Computed values

When an O atom (bonded to 2 Ga and 2 Zn; 3.63 Å from the defect) at interstitial H (charge -1; as H on metal; nearest metals Zn at 1.7 Å, Zn at 1.7 Å, Ga at 2.6 Å, Ga at 3.0 Å and Zn at 3.4 Å) in amorphous GaZnO_x (Ga/Zn = 1/1) is calculated with LAK on r2SCAN geometries (remark: such values missed their lab check; a learned potential made the glass; the structure isn't a minimum in HSE06; usually not the lowest form at this charge), the ¹⁷O quadrupolar coupling constant C_Q is -3.19 MHz.